- V_O + H near the interface of a-Al2O3 on bixbyite In2O3(001), in the amorphous Al2O3, 5.2 Å away from interface 1: HISS (remark: one site in one model; a metastable level in HSE06; the passivant doesn't stay bonded at the defect; includes a wider rearrangement of the stack; the same calculation in HSE06 missed its lab check) E(+2/+1) − E_V in bixbyite In2O3 1.67 eV